Cu₃Si [C2/m, No. 12]
functional: r²SCAN
zz component of the Si electric-field-gradient tensor in its principal axis system: -1.73 ×10²¹ V/m²
ηQ(Si): 0.99

Ba2Ag5Zn4 [C2/m]
functional: r²SCAN
zz component of the Ba electric-field-gradient tensor in its principal axis system: 5.11 ×10²¹ V/m²
ηQ(Ba): 0.42
absolute value of eQV_zz/h at the barium nucleus: 29.1 MHz
position of the highest-frequency peak in the barium NQR spectrum: 15.0 MHz

Al₇Cu₂LaY₂ [R3̄m, No. 166]
functional: r²SCAN
zz component of the La electric-field-gradient tensor in its principal axis system: 6.10 ×10²¹ V/m²
ηQ(La): 0.00
absolute value of eQV_zz/h at the lanthanum nucleus: 30.4 MHz
position of the highest-frequency peak in the lanthanum NQR spectrum: 6.51 MHz
zz component of the Y electric-field-gradient tensor in its principal axis system: 0.61 ×10²¹ V/m²
ηQ(Y): 0.00

MnPt6Au [P4/mmm]
functional: r²SCAN
zz component of the Mn electric-field-gradient tensor in its principal axis system: -0.62 ×10²¹ V/m²
ηQ(Mn): 0.00
absolute value of eQV_zz/h at the manganese nucleus: 4.98 MHz
position of the highest-frequency peak in the manganese NQR spectrum: 1.49 MHz

Cu3AlSe4 [I-42m]
functional: r²SCAN
zz component of the Al electric-field-gradient tensor in its principal axis system: -0.08 ×10²¹ V/m²
ηQ(Al): 0.00
absolute value of eQV_zz/h at the aluminum nucleus: 0.296 MHz
position of the highest-frequency peak in the aluminum NQR spectrum: 0.089 MHz
zz component of the Se electric-field-gradient tensor in its principal axis system: 3.68 ×10²¹ V/m²
ηQ(Se): 0.57

Cu₄InTi₃ [P4/mmm, No. 123]
functional: r²SCAN
zz component of the Cu electric-field-gradient tensor in its principal axis system: 1.20 ×10²¹ V/m²
ηQ(Cu): 0.80
absolute value of eQV_zz/h at the copper nucleus: 6.37 MHz
position of the highest-frequency peak in the copper NQR spectrum: 3.51 MHz
zz component of the In electric-field-gradient tensor in its principal axis system: 8.53 ×10²¹ V/m²
ηQ(In): 0.00

Br₅Fr₂Pd [P4/mmm, No. 123]
functional: r2SCAN+rVV10
zz component of the Fr electric-field-gradient tensor in its principal axis system: 17.0 ×10²¹ V/m²
ηQ(Fr): 0.12

ScTi2Co2 [P4/mbm]
functional: r²SCAN
zz component of the Sc electric-field-gradient tensor in its principal axis system: 7.52 ×10²¹ V/m²
ηQ(Sc): 0.00
absolute value of eQV_zz/h at the scandium nucleus: 40.0 MHz
position of the highest-frequency peak in the scandium NQR spectrum: 8.57 MHz
zz component of the Ti electric-field-gradient tensor in its principal axis system: 2.94 ×10²¹ V/m²
ηQ(Ti): 0.63

Hg2BrF2 [P-1]
functional: r2SCAN+rVV10
zz component of the Br electric-field-gradient tensor in its principal axis system: 31.3 ×10²¹ V/m²
ηQ(Br): 0.16
absolute value of eQV_zz/h at the bromine nucleus: 233 MHz
position of the highest-frequency peak in the bromine NQR spectrum: 117 MHz

Br₄Cl₂OsTl₂ [C2/m, No. 12]
functional: r2SCAN+rVV10
zz component of the Tl electric-field-gradient tensor in its principal axis system: 3.23 ×10²¹ V/m²
ηQ(Tl): 0.84
zz component of the Br electric-field-gradient tensor in its principal axis system: 33.6 ×10²¹ V/m²
ηQ(Br): 0.16
absolute value of eQV_zz/h at the bromine nucleus: 251 MHz
position of the highest-frequency peak in the bromine NQR spectrum: 126 MHz

RbAg3ZrS4 [P-43m]
functional: r2SCAN+rVV10
zz component of the Rb electric-field-gradient tensor in its principal axis system: 0.00 ×10²¹ V/m²
zz component of the Ag electric-field-gradient tensor in its principal axis system: -3.88 ×10²¹ V/m²
ηQ(Ag): 0.00
zz component of the Zr electric-field-gradient tensor in its principal axis system: 0.00 ×10²¹ V/m²
zz component of the S electric-field-gradient tensor in its principal axis system: -6.41 ×10²¹ V/m²
ηQ(S): 0.00

CaF₁₀Hg₄ [I4/m, No. 87]
functional: r²SCAN
zz component of the Ca electric-field-gradient tensor in its principal axis system: 0.00 ×10²¹ V/m²

MgPaRb₂Se₄ [P2/m, No. 10]
functional: r2SCAN+rVV10
zz component of the Mg electric-field-gradient tensor in its principal axis system: 0.39 ×10²¹ V/m²
ηQ(Mg): 0.93
absolute value of eQV_zz/h at the magnesium nucleus: 1.86 MHz
position of the highest-frequency peak in the magnesium NQR spectrum: 0.499 MHz

Ag₂Cl₆CsSb [R3, No. 146]
functional: r2SCAN+rVV10
zz component of the Cs electric-field-gradient tensor in its principal axis system: 5.27 ×10²¹ V/m²
ηQ(Cs): 0.00
absolute value of eQV_zz/h at the cesium nucleus: 0.437 MHz
position of the highest-frequency peak in the cesium NQR spectrum: 0.094 MHz
zz component of the Sb electric-field-gradient tensor in its principal axis system: -5.80 ×10²¹ V/m²
ηQ(Sb): 0.00

FeNbTi₄ [C2/m, No. 12]
functional: r²SCAN
zz component of the Nb electric-field-gradient tensor in its principal axis system: 3.57 ×10²¹ V/m²
ηQ(Nb): 0.71
absolute value of eQV_zz/h at the niobium nucleus: 27.6 MHz
position of the highest-frequency peak in the niobium NQR spectrum: 4.41 MHz
zz component of the Fe electric-field-gradient tensor in its principal axis system: 2.05 ×10²¹ V/m²
ηQ(Fe): 0.10

RhTiZn₂ [Pmmn, No. 59]
functional: r²SCAN
zz component of the Zn electric-field-gradient tensor in its principal axis system: -1.91 ×10²¹ V/m²
ηQ(Zn): 0.50
absolute value of eQV_zz/h at the zinc nucleus: 5.63 MHz
position of the highest-frequency peak in the zinc NQR spectrum: 1.62 MHz

Ca3AgO4 [Cmmm]
functional: r²SCAN
zz component of the Ag electric-field-gradient tensor in its principal axis system: 10.1 ×10²¹ V/m²
ηQ(Ag): 0.16

Ba2Pd3GaSn4 [P-4m2]
functional: r²SCAN
zz component of the Ba electric-field-gradient tensor in its principal axis system: -4.31 ×10²¹ V/m²
ηQ(Ba): 0.89
absolute value of eQV_zz/h at the barium nucleus: 24.6 MHz
position of the highest-frequency peak in the barium NQR spectrum: 13.8 MHz
zz component of the Ga electric-field-gradient tensor in its principal axis system: -4.88 ×10²¹ V/m²
ηQ(Ga): 0.00

Fe₃NNi₂ [P4₁32, No. 213]
functional: r²SCAN
zz component of the Fe electric-field-gradient tensor in its principal axis system: 3.15 ×10²¹ V/m²
ηQ(Fe): 0.19
zz component of the Ni electric-field-gradient tensor in its principal axis system: -0.37 ×10²¹ V/m²
ηQ(Ni): 0.00
absolute value of eQV_zz/h at the nickel nucleus: 1.46 MHz
position of the highest-frequency peak in the nickel NQR spectrum: 0.732 MHz

BiCa₃P [Pmmn, No. 59]
functional: r2SCAN+rVV10
zz component of the Bi electric-field-gradient tensor in its principal axis system: -23.3 ×10²¹ V/m²
ηQ(Bi): 0.01
absolute value of eQV_zz/h at the bismuth nucleus: 238 MHz
position of the highest-frequency peak in the bismuth NQR spectrum: 39.7 MHz
zz component of the P electric-field-gradient tensor in its principal axis system: 1.25 ×10²¹ V/m²
ηQ(P): 0.69

Ac₂F₄Se [R3̄m, No. 166]
functional: r²SCAN
zz component of the Ac electric-field-gradient tensor in its principal axis system: 15.9 ×10²¹ V/m²
ηQ(Ac): 0.00
zz component of the Se electric-field-gradient tensor in its principal axis system: -1.62 ×10²¹ V/m²
ηQ(Se): 0.00

C₁₀H₁₀Cl₂CuN₂ [P2₁/c, No. 14]
functional: r2SCAN+rVV10
zz component of the N electric-field-gradient tensor in its principal axis system: -5.57 ×10²¹ V/m²
ηQ(N): 0.17
absolute value of eQV_zz/h at the nitrogen nucleus: 2.75 MHz
position of the highest-frequency peak in the nitrogen NQR spectrum: 2.18 MHz
zz component of the Cu electric-field-gradient tensor in its principal axis system: -9.68 ×10²¹ V/m²
ηQ(Cu): 0.10

HfPd₉Zn₂ [P4/mmm, No. 123]
functional: r²SCAN
zz component of the Hf electric-field-gradient tensor in its principal axis system: -2.32 ×10²¹ V/m²
ηQ(Hf): 0.00
absolute value of eQV_zz/h at the hafnium nucleus: 189 MHz
position of the highest-frequency peak in the hafnium NQR spectrum: 40.5 MHz
zz component of the Zn electric-field-gradient tensor in its principal axis system: 0.20 ×10²¹ V/m²
ηQ(Zn): 0.00

Bi₄LaPd₁₅ [P4/mmm, No. 123]
functional: r²SCAN
zz component of the La electric-field-gradient tensor in its principal axis system: 1.64 ×10²¹ V/m²
ηQ(La): 0.00
absolute value of eQV_zz/h at the lanthanum nucleus: 8.18 MHz
position of the highest-frequency peak in the lanthanum NQR spectrum: 1.75 MHz